zinc blende Zn0.67Mg0.33O with Ga on 8.33% of the cation sites and compensating vacancies on 4.17% of the cation sites, stress-free, one quasi-random Zn26Mg16Ga4O48 cell by HSE06 on r²SCAN+rVV10 geometries (remark: not checked against measurements) => energy above the wurtzite phase 37.3 meV per formula unit
cubic rocksalt (B1) GaN with lithium and hafnium substituting 2.08% and 4.17% of the cations, respectively, fully relaxed, single Ga$_{45}$Hf$_{2}$LiN$_{48}$ SQS by LDA (remark: the same calculation in r2SCAN+rVV10 missed its lab check) => energy above the wurtzite phase 755.4 meV per formula unit